First-principles data

compound & symmetry & method & remark & ΔE$_{mix}$ vs. Pna21 BiInO$_3$ and Pna21 BiYO$_3$ [meV per atom] \\
\hline
Bi$_4$YIn$_3$O$_{12}$ & P1 & rSCAN & doubtful: it includes the strain energy of another functional's geometry & 3.409 \\